Computed values

crystal  space group  case  functional  remark  surface formation energy [J m-2]
η-Mn3N2  I4/mmm  (110) surface, 4.0 Å film  HSEsol  not the ground state; doubtful: it includes the strain energy of another functional's geometry  0.80
(001) ordered In0.5Ga0.5S surface  C2/c, no. 15  11.9 Å slab  PBEsol  -  0.48
(100) Ca2 S4 Sn1 surface  Pbam, no. 55  17.6 Å slab  PET-OMat-S (machine-learned potential)  -  0.78
(101) Ir1 Rh1 Ti4 surface  P4/mmm, no. 123  5.8 Å slab  SG4  doubtful: it includes the strain energy of another functional's geometry  2.64
(11-20) Be1 Cd3 S2 Te2 surface  R3m, no. 160  8.4 Å slab  HSE06  -  0.23
TaW2Mo4  I4mm  (110) surface, 4.5 Å film  HSE06  doubtful: it includes the strain energy of another functional's geometry  3.30
(10-10) Br3 Rb1 V1 surface  P6_3/mmc, no. 194  19.0 Å slab  SevenNet-0 (machine-learned potential)  -  0.04
MgCdS2  Pna21  (100) surface, 3.5 Å film  HSEsol  doubtful: it includes the strain energy of another functional's geometry  0.40
(101) Pb1 Yb1 surface  P4/mmm, no. 123  11.0 Å slab  r2SCAN+D3(BJ)  doubtful: it includes the strain energy of another functional's geometry  0.83
(010) Co4 Ni1 surface  Immm, no. 71  7.0 Å slab  r2SCAN  doubtful: it includes the strain energy of another functional's geometry  2.50
(10-10) Mo4 Nb3 W2 surface  P-3m1, no. 164  3.9 Å slab  r2SCAN  -  3.12
VMn5Ga4  P4/mmm  (110) surface, 8.0 Å film  LDA  doubtful: it includes the strain energy of another functional's geometry  2.17
(010) I1 O2 Pb1 Sb1 surface  P2_1/m, no. 11  10.6 Å slab  HSEsol  doubtful: it includes the strain energy of another functional's geometry  0.30
Cd2OSe  Cmc21  (100) surface, 9.3 Å film  HSE06  doubtful: it includes the strain energy of another functional's geometry  0.48
(11-20) Cu2 La1 Ni1 surface  R3m, no. 160  8.2 Å slab  PBEsol  -  1.43
(11-20) Co3 Ni1 Pd3 surface  R3m, no. 160  6.5 Å slab  PET-OMat-S (machine-learned potential)  -  1.74
(010) Ge1 Zr1 surface  Cmcm, no. 63  5.0 Å slab  HSEsol+SOC  doubtful: it includes the strain energy of another functional's geometry  1.51
(010) As1 S5 Sc6 surface  C2/m, no. 12  5.5 Å slab  r2SCAN  -  1.13
(001) Ce1 Sb1 Te1 surface  P4/nmm, no. 129  9.0 Å slab  LDA  doubtful: it includes the strain energy of another functional's geometry  0.49
HgZnSSe  P2221  (110) surface, 4.1 Å film  WC  doubtful: it includes the strain energy of another functional's geometry  0.22
(11-20) Ni1 Si1 Zr1 surface  P6_3mc, no. 186  8.0 Å slab  r2SCAN  doubtful: it includes the strain energy of another functional's geometry  2.40
Y8Ag2Ga  C2/m  (100) surface, 8.4 Å film  MACE-MPA-0 (machine-learned potential)  -  0.94
(101) Cr2 La3 N6 surface  I4/mmm, no. 139  3.7 Å slab  PBEsol+SOC  -  1.19
(010) Cr2 Fe1 S4 surface  C2/m, no. 12  7.8 Å slab  PBEsol  doubtful  1.00
(110) Al1 Co1 Cu1 Ta1 surface  F-43m, no. 216  10.5 Å slab  optB86b-vdW  doubtful: it includes the strain energy of another functional's geometry  2.36
Cu2CdSiS2Se2  Fmm2  (110) surface, 5.5 Å film  BEEF-vdW  doubtful: it includes the strain energy of another functional's geometry  0.37
(110) Cu2 Pd1 Y3 surface  P4/mmm, no. 123  9.7 Å slab  PBEsol  -  1.16
(010) Na2 Pt1 S2 surface  Immm, no. 71  6.6 Å slab  r2SCAN+D3(BJ)-ATM  -  0.50
(11-20) Al2 Ca1 Pd4 Y1 surface  P-6m2, no. 187  6.5 Å slab  r2SCAN+D3(BJ)  -  1.56
(100) O3 Sr1 Tc1 surface  C2/m, no. 12  18.2 Å slab  SOGGA  doubtful: it includes the strain energy of another functional's geometry  0.46
(010) Nb2 Ta1 surface  Cmmm, no. 65  20.8 Å slab  r2SCAN+SOC  -  2.46
(110) Cr4 Ni1 V5 surface  P4/mmm, no. 123  8.2 Å slab  BLYP  doubtful: it includes the strain energy of another functional's geometry  2.26